Calculated properties

zinc(II) oxide (ZnO), complex of a N dopant on an O site and H in an interstitial position, lowest formation energy configuration for each q; HSE06 (remark: not checked against measurements); relaxation volume (charge 0) 3.0 Å³; slope of the formation energy with tensile biaxial strain in the (001) plane (charge 0) -3 meV/%; slope of the formation energy with tensile strain under uniaxial stress along [100] (charge 0, minimum over orientations) -28 meV/%; slope of the formation energy with tensile strain under uniaxial stress along [100] (charge 0, maximum over orientations) 13 meV/%
NiSi2 (Fm-3m), free-standing 4.04 nm thick (111) film, 39 atomic layers, both faces Si-terminated and cut 0.78 Å above the next Ni layer; r2SCAN; density of states at the Fermi level 0.280 states/(eV atom)
CH3OH(ads) → CH3(ads) + OH(ads) on RuAl(100) with Al termination; r²SCAN+rVV10//rev-vdW-DF2 (remark: the same calculation in rev-vdW-DF2 missed its lab check; a structure isn't fully relaxed); activation barrier from the adsorbed reactant 0.88 eV; energy of the transition state relative to the gas-phase reactant 0.03 eV
zinc-blende Si0.5Ge0.5 (F-43m), complex of a P dopant on a Si site and H in an interstitial position, an ordered alloy, charge +1, spin 1/2, about C3v symmetry, nucleus: Si with 4 Ge at 2.39 to 2.40 Å, 5.79 Å from the atom with the most spin, mean of 3 alike; DD-PBE0 on HSE06 geometries (remark: this charge is never the stable one; the isotropic part lacks core polarization); isotropic ²⁹Si hyperfine coupling a -23.2 MHz; axial ²⁹Si hyperfine coupling b (A∥ = a + 2b) -2.25 MHz
IrSi(011) surface reaction cyclo[CH(SiCl)CHCHCHCH]* → cyclo[CH(Si)CHCHCHCH]* + Cl* (silicon termination, unit cell with b < a < c); rev-vdW-DF2 (remark: not checked against measurements); reaction energy (each species adsorbed separately) 0.12 eV
gas-phase dissociation SiF2(OtBu) → SiF(OtBu) + F; r²SCAN-D4//ωB97X-D3(BJ) (remark: not checked against measurements); bond dissociation energy at 0 K 4.80 eV
gas-phase ion-pair formation e⁻ + SiMe2(iBu) → SiMe2⁻ + iBu⁺ (rearranged) + e⁻; r²SCAN-D4//ωB97X-D3(BJ) (remark: not checked against measurements); thermochemical threshold energy at 0 K 8.47 eV
amorphous SiO2 with 4.1 OH per nm², reaction O-H* + O-WF5* → (O)2WF4* + HF (later ligand exchange; following O-H* + WF6 → O-WF5* + HF; the grafted W is bonded to one O of the surface), 1.45 nm² cell; transition-state theory on r²SCAN+rVV10 (remark: this method missed its lab check on barriers; one patch of a glass that a learned potential made); log10 of the rate constant of crossing the barrier in s⁻¹ (100 °C) -0.3; log10 of the rate constant of crossing the barrier in s⁻¹ (200 °C) 2.0; log10 of the rate constant of crossing the barrier in s⁻¹ (300 °C) 3.4; log10 of the rate constant of crossing the barrier in s⁻¹ (400 °C) 4.5